Computed values

Within r2SCAN+rVV10, tetrakis(dimethylamido)hafnium adsorbed on a full inhibitor layer of trichloro(propyl)silane (bound by Si(nPr)Cl3 → SiC3H7* + 3 Cl*; 1.3 per nm²), less one molecule per cell, on bare W(110) (1.48 nm² cell) (remark: the inhibitors move aside, over an unknown barrier) is found to have a d(Hf_ads–W_surf), shortest of 2.96 Å, a height of the precursor Hf atom above the topmost heavy atom of the undisturbed layer of -1.6 Å and an adsorbate net charge from Bader analysis of -0.30 e.